InSnBi(11-20) [P3m1], 8.5 Å film by DFT-HSE06 (remark: doubtful) => electronic density of states near the Fermi level (within about 0.2 eV) 0.426 states/eV per atom
Nb5Se2 [I4/mmm] by DFT (LDA) => electronic density of states near the Fermi level (within about 0.2 eV) 0.793 states/eV per atom
MgSc2Pd3 [P4/mmm], (110) surface, 9.3 Å film by DFT-r2SCAN => electronic density of states near the Fermi level (within about 0.2 eV) 0.500 states/eV per atom
RhPdAs [P4/nmm] by r2SCAN+D3(BJ)-ATM => electronic density of states near the Fermi level (within about 0.2 eV) 0.143 states/eV per atom
PtNi3Cu2Al4(11-20) [P3m1], 8.0 Å film by r2SCAN+rVV10 => electronic density of states near the Fermi level (within about 0.2 eV) 0.497 states/eV per atom
CaRhAsF(101) [P4/nmm], 10.8 Å film by HISS => electronic density of states near the Fermi level (within about 0.2 eV) 0.106 states/eV per atom
Nb4Rh [R-3m] by HISS => electronic density of states near the Fermi level (within about 0.2 eV) 0.523 states/eV per atom
Ni2AgIn2, slab model of the (0001) surface, about 10 Å thick (on the ordered crystal's own axes), with Al for the outermost In by optPBE-vdW => electronic density of states near the Fermi level (within about 0.2 eV) 0.589 states/eV per atom
SrCa2Al(110) [P4/mmm], 8.0 Å film by DFT-HSE06 => electronic density of states near the Fermi level (within about 0.2 eV) 0.645 states/eV per atom
La3Pd [Pnma], (100) surface, 3.6 Å film by HISS => electronic density of states near the Fermi level (within about 0.2 eV) 1.506 states/eV per atom
Mn2Fe3Ni2 [C2/m] by DFT (LDA) (remark: not the ground state) => electronic density of states near the Fermi level (within about 0.2 eV) 1.446 states/eV per atom, spin polarization ratio near the Fermi energy -1.36 %, highest spin moment of any atom 0.925 Bohr magnetons
La6RhSn2 [P-62m], (10-10) surface, 7.3 Å film by r2SCAN+D3(BJ)-ATM+SOC => electronic density of states near the Fermi level (within about 0.2 eV) 1.069 states/eV per atom
V2W [P-3m1] by DFT-PBEsol => electronic density of states near the Fermi level (within about 0.2 eV) 1.207 states/eV per atom, Fermi-surface average of vF 3.454 10⁵ m/s, Hill shear modulus 60.91 GPa, VRH Young's modulus 168.3 GPa, second-order elastic constant C11 309.4 GPa, second-order elastic constant C12 198.5 GPa
MnFe3Ni [R3m] by DFT-HSE06 => electronic density of states near the Fermi level (within about 0.2 eV) 0.428 states/eV per atom, spin polarization ratio near the Fermi energy -53.23 %, highest spin moment of any atom 3.470 Bohr magnetons
Hf4TiN5(100) [I4/m], 3.5 Å film by DFT-PBEsol => electronic density of states near the Fermi level (within about 0.2 eV) 0.555 states/eV per atom
Cu2ZnSnSeTe3 [Cm] by DFT-PBEsol => electronic density of states near the Fermi level (within about 0.2 eV) 0.093 states/eV per atom
BaYBi(100) [I4/mmm], 4.9 Å film by DFT-PBEsol => electronic density of states near the Fermi level (within about 0.2 eV) 1.772 states/eV per atom
ScCr2Ga4 [I4/mmm] by SOGGA => electronic density of states near the Fermi level (within about 0.2 eV) 0.613 states/eV per atom, spin polarization ratio near the Fermi energy 1.04 %, highest spin moment of any atom 0.296 Bohr magnetons
V-phase Sc2AlSi2(100), 19.6 Å film by DFT-r2SCAN => electronic density of states near the Fermi level (within about 0.2 eV) 0.427 states/eV per atom
ScIrGa2(001) [P2_1/m], 9.6 Å film by DFT-PBEsol => electronic density of states near the Fermi level (within about 0.2 eV) 0.484 states/eV per atom
HfAgZn(100) [I4mm], 7.6 Å film by DFT-HSE06 => electronic density of states near the Fermi level (within about 0.2 eV) 0.461 states/eV per atom
perovskite RbCuF3(100) [I4/mcm], 8.8 Å film by DFT-r2SCAN => electronic density of states near the Fermi level (within about 0.2 eV) 0.249 states/eV per atom
Zr4NiS8(100) [C2/m], 8.4 Å film by DFT-r2SCAN => electronic density of states near the Fermi level (within about 0.2 eV) 0.395 states/eV per atom
BaNiGa2 [R-3m], (11-20) surface, 8.3 Å film by r2SCAN+SOC (remark: doubtful) => electronic density of states near the Fermi level (within about 0.2 eV) 0.909 states/eV per atom